LC-ωPBE-D3(BJ)/SMD//B3LYP-D4 gives the oxidation of the Si-Si bond in the silicon cluster model SiH2F-SiH3 by aqueous H2O2/HF (3 further explicit waters, etchant at 1 mol/L, its parts already together, one-step oxidation) (remark: this method missed its lab check) a Gibbs energy barrier at 25 °C (largest rise from the reactants or any minimum reached first) of 92.4 kJ/mol and a log10 of the Eyring rate per bond in s⁻¹ (25 °C, 1 mol/L of preassociated etchant) of -3.4.
DFT-PBEsol gives the band of the bend of OH bonded to Hf (mixed with the bend of OH bonded to Hf and Si; one mode per cell) at the reacting site after the step Hf-O-H* + SiCl4 → Hf-O-SiCl3* + HCl (earlier: HfCl4 binds at O-H and loses Cl as HCl, then H2O replaces the grafted group's Cl with OH, releasing HCl (three times)) on (101) surface of α-cristobalite SiO2 with 4.9 Q³ silanols/nm² (1.6 nm² cell) (remark: not checked against measurements; another conformer than in r2SCAN+rVV10; a dipole slope is far from the other methods'; the product may have lower forms; less sure, as it couples to atoms that were held) an infrared intensity (per cell, field normal to the surface) of 9.5 km/mol.
PBEsol on HSE06 geometries gives Ga on Hf's site next to Ta on Hf's site in HfZrO4 [Pc] (polar orthorhombic phase, Hf and Zr in alternate (001) planes, charge -1, spin 1/2, about C1 symmetry, nucleus: Zr with 7 O at 2.03 to 2.29 Å, 3.44 Å from the atom with the most spin) (remark: not checked against measurements) a quadrupole coupling eQVzz/h of ⁹¹Zr of -25.5 MHz.
optB88-vdW//rev-vdW-DF2 predicts that the reaction Si3H8* → SiH3SiHSiH3* + H* on Si-terminated Mo3Si(110) precovered with 3.0 CO per nm² (1.35 nm² cell) (remark: not checked against measurements; it may split as it lands; an adsorbate has partly split) has a reaction energy (each species adsorbed separately) of -0.12 eV.
rev-vdW-DF2 predicts that NiCl2* → NiCl* + Cl* over Ni-terminated δ-Ni2Si(100) (axes b < a < c) in the presence of 9.6 O per nm² (1.05 nm² cell) (remark: this method missed its lab check on clean surfaces' barriers; the surface itself rearranges; an adsorbed state may be short-lived; it may split as it lands; the layer has a lower arrangement that the search missed; the barrier may be too high, as the path starts above the reactants' lowest state; the layer rearranges into a higher form than its reference, and a lower one may exist; may include a further rebuilding of the surface; the saddle is mainly another motion than the bond's breaking) has an activation barrier from the adsorbed reactant of 0.46 eV.
HSE06 on r2SCAN geometries gives an O atom (neighbours Ga at 1.84 Å (which has 4 O), Zn at 1.97 Å (4 O), In at 2.08 Å (3 O); 2.93 Å from the defect) at an O vacancy with one H 3.5 Å away (charge -1; as H on metal; the missing O was bonded to 1 In and 3 Zn; the metals nearest to the vacant site are In at 1.6 Å, In at 1.8 Å, Zn at 2.0 Å, Zn at 3.6 Å and In at 3.9 Å) in amorphous InGaZnO4 (cooled at 270 K/ps) (remark: such values missed their lab check; a learned potential made the glass; metals trap two of the electrons, and in HSE06 such forms are almost never as stable as charge +1; includes a lasting rearrangement of the glass) a quadrupole coupling C_Q of ¹⁷O of 5.24 MHz and a field-gradient asymmetry η of 0.52.
harmonic transition-state theory on RPBE//rev-vdW-DF2 gives the reaction Ti(NH3)CpCl2* → Ti(NH3)CpCl* + Cl* on N/Ti-terminated TiN(100) (remark: a lower minimum than the products' lies just after the saddle) a log10 of the backward rate constant in s⁻¹ (300 °C, per site at unit coverages) of 8.6.
PBEsol on HSE06 geometries predicts that the point defect Mn_Hf in hafnon (hafnium silicate) (charge -1, spin 2, about C2v symmetry, nucleus: O with 1 Si at 1.61 Å, 1 Hf at 2.07 Å and 1 Mn at 2.22 Å, 2.22 Å from the atom with the most spin, mean of 2 alike) has an isotropic ¹⁷O hyperfine coupling a of -9.49 MHz, an axial ¹⁷O hyperfine coupling b (A∥ = a + 2b) of -2.17 MHz, a quadrupole coupling eQVzz/h of ¹⁷O of -2.60 MHz and a net spin on the atom (in its Voronoi cell) of 0.054 electrons.
harmonic transition-state theory on optB88-vdW//rev-vdW-DF2 predicts that the reaction Al(CH3CH(CH2)CH3)(dmap)* → Al(dmap)* + CH3CH(CH2)CH3* on Al/Cu-terminated η2-CuAl(001) (axes b < c < a) (dmap: 1-dimethylamino-2-propoxide) (remark: the same calculation in rev-vdW-DF2 missed its lab check on barriers) has a log10 of the forward rate constant in s⁻¹ (200 °C) of 3.1, a log10 of the forward rate constant in s⁻¹ (300 °C) of 4.8, a log10 of the forward rate constant in s⁻¹ (400 °C) of 6.0 and a log10 of the backward rate constant in s⁻¹ (300 °C, per site at unit coverages) of 4.3.
HSE06 on r2SCAN geometries gives an O atom (bonded to 2 Ga and 1 Zn; 2.90 Å from the defect) at an O vacancy holding one H (charge +1; as H on metal; the missing O was bonded to 2 Ga and 1 Zn; nearest metals Zn at 1.9 Å, Ga at 2.0 Å, Ga at 3.1 Å, Zn at 3.3 Å and Zn at 3.5 Å) in amorphous oxide of Ga and Zn in the atomic ratio 1:1 (remark: such values missed their lab check; a learned potential made the glass) a quadrupole coupling C_Q of ¹⁷O of 5.49 MHz.
r2SCAN on HSE06 geometries predicts that F on O's site next to Hf on Zr's site in monoclinic ZrO2 [P21/c] (charge 0, spin 1/2, on the O site with 3 Zr at a mean 2.09 Å, about C1 symmetry, nucleus: F with 1 Hf at 2.12 Å and 2 Zr at 2.23 to 2.29 Å, part of the defect, 2.23 Å from the atom with the most spin) has a net spin on the atom (in its Voronoi cell) of 0.039 electrons.
DD-r2SCAN predicts that the Va_N–Zn_Al pair in wurtzite aluminum nitride (net spin 0 μB at charge 0 and 1 μB at charge -1) (remark: such values missed their lab check) has a relaxation energy (charge 0, from the geometry of charge -1) of 0.93 eV, a Huang Rhys factor (charge 0, from the geometry of charge -1) of 19, an effective phonon energy (charge 0, along the 0/-1 configuration coordinate) of 41 meV, a relaxation energy (charge -1, from the geometry of charge 0) of 0.90 eV, a Huang Rhys factor (charge -1, from the geometry of charge 0) of 18 and an effective phonon energy (charge -1, along the 0/-1 configuration coordinate) of 42 meV.
HISS gives Mo on Al's site near the interface of amorphous Al2O3 on monolayer MoS2 (5.0 Å into the amorphous Al2O3 from interface 1, at a site bonded to 4 O) (remark: one site in one model; includes a wider rearrangement of the stack; not converged with the cell's size; the same calculation in HSE06 missed its lab check) a transition level above valence band of monolayer MoS2 (+2/+1) of 1.10 eV.
r2SCAN on HSE06 geometries gives the Ti_Hf–Sn_Hf pair in monoclinic hafnium oxide [P2_1/c, monoclinic] (charge +1, spin 1/2, about C1 symmetry, nucleus: Sn with 7 O at 2.03 to 2.37 Å, part of the defect, 2.27 Å from the atom with the most spin) (remark: the isotropic part lacks core polarization) an isotropic ¹¹⁹Sn hyperfine coupling a of 83.6 MHz and an axial ¹¹⁹Sn hyperfine coupling b (A∥ = a + 2b) of 3.44 MHz.
rev-vdW-DF2 with HSE06 band edges predicts that an erbium-for-boron substitution in cubic boron monoarsenide [No. 216] (chemical potentials referenced to the elemental phases) (remark: not converged with the cell's size; the guest's 4f shell is frozen; not checked against measurements) has a formation energy with Fermi level in mid gap of 3.80 eV and a most stable charge with Fermi level in mid gap of 0.00 e.
ωB97M-V//ωB97X-D3(BJ) predicts that the vapor-phase ligand metathesis of InF3 with SiCl(CH3)3 giving InClF2 and SiF(CH3)3 (remark: not checked against measurements) has a reaction enthalpy at 298 K of -100.4 kJ/mol, a Gibbs energy of reaction at 100 °C and 1 bar of -103.4 kJ/mol, a Gibbs energy of reaction at 200 °C and 1 bar of -104.1 kJ/mol, a Gibbs energy of reaction at 300 °C and 1 bar of -104.7 kJ/mol and a Gibbs energy of reaction at 400 °C and 1 bar of -105.3 kJ/mol.